Simulation summary

Task: estimate the r²SCAN+rVV10 result for monoclinic Sb4TeSe5(001) surface (space group P2/m, #10).
Answer: ionization energy 5.43 eV

Task: estimate the r²SCAN+rVV10 result for orthorhombic HfSr2Te4(201) surface (space group Pbam, #55).
Answer: ionization energy 4.60 eV

Task: estimate the r²SCAN+rVV10 result for orthorhombic Be5Sb2Te4(100) surface (space group Pnma, #62).
Answer: ionization energy 4.75 eV

Q: What does r2SCAN give for the (100) surface of SrTi3O7 (space group P21/m)?
A: The ionization energy is 5.52 eV.

Task: estimate the r²SCAN+rVV10 result for trigonal Pt2AgSe3(0001) surface (space group P-3m1, #164).
Answer: ionization energy 5.12 eV

Task: estimate the r²SCAN+rVV10 result for orthorhombic Sr3As4(010) surface (space group Fdd2, #43).
Answer: ionization energy 3.52 eV

Q: What does r2SCAN give for orthorhombic Zn7Mg3Li10N10(510) surface (space group C222, #21)?
A: The ionization energy is 3.89 eV.

Task: estimate the r2SCAN result for the (010) surface of Mg3W2TeO12 (space group P2/c).
Answer: ionization energy 7.04 eV